First-principles data

According to DFT-r2SCAN, AlLa2O6Sc (I4/m) has a calculated VBM–CBM gap of 4.02 eV.
At the DFT-PBE level, AlIn2N3 (I-4m2) shows a calculated VBM–CBM gap of 0.41 eV.
At the DFT-PBE level, YPtBi (F-43m) (-4.5% biaxial strain in the (111) plane, other dimensions held) shows a calculated VBM–CBM gap of 0.00 eV.
At the HSE03 level, skutterudite RhSb3 (at the lattice parameters of CoSb3) shows a calculated VBM–CBM gap of 0.23 eV.
At the HSE06@PBE level, MoO6PbSr2 (Fm-3m) shows a calculated VBM–CBM gap of 1.57 eV.
At the DFT-r2SCAN level, TaNbCN (Pm) (+1.5% uniaxial strain along [100]) shows a calculated VBM–CBM gap of 0.00 eV.
According to DFT-PBE, BiNbTe4 (P21/m) has a calculated VBM–CBM gap of 0.00 eV.
According to BLYP, GeO4Ti (F-43m) (at 3 GPa) has a calculated VBM–CBM gap of 4.24 eV.